Simulation summary

formula  symmetry  system  functional  remark  result  measured
Fe2OS  P3m1  -  DFT-PBEsol  not the ground state; doubtful  volume 11.8 Å³ per atom  -
cubic O3SnSr  Pm-3m, No. 221  +2% [111] uniaxial strain  TPSS  -  electron effective mass 0.19 electron masses  -
CSi3  P-4m2, No. 115  -  DFT-PBE  without LO-TO splitting  highest zone-center phonon 613 cm⁻¹  -
AsIn3PSb  P3m1, No. 156  -  DFT-PBE  -  bulk modulus 46 GPa  -
W4GaSe8  F-43m  -  SevenNet-l3i5 (machine-learned potential)  -  formation energy -0.44 eV per atom  -
As5In6Sb  P3m1, No. 156  -  DFT-PBEsol  doubtful  shear modulus (Hill average) 17.18 GPa; Young's modulus (Hill average) 46.48 GPa; elastic constant C11 76.22 GPa; elastic constant C12 50.87 GPa; elastic constant C13 30.30 GPa; elastic constant C33 99.23 GPa  -
STe2Zr3  R32, No. 155  -  DFT (LDA)  -  computed band gap 0.00 eV  -
GaAl2N3  P3m1  +1% biaxial strain in the (0001) plane  DFT-PBE  -  volume 11.2 Å³ per atom  -
AlN2Y  P4/mmm, No. 123  -  DFT-r2SCAN  -  lowest optical phonon at the zone centre (negative if imaginary) -325.1 cm⁻¹  -
CdP4  P21/c  -  DFT-HSE06  -  computed smallest direct gap 1.207 eV  optical gap 1.0 eV (monoclinic, polycrystal, 300 K, optical absorption edge)
SnSiO4  Cmmm  -0.75% biaxial strain in the (010) plane  MACE-MPA-0 (machine-learned potential)  -  energy relative to the unstrained cell 2.518 meV/atom; mean in-plane stress, positive in tension -5.354 GPa  -
F3Nb2O2  C2/c, No. 15  -  DFT-PBE  doubtful  density of states within about 0.4 eV of the Fermi level 0.395 states/eV per atom  -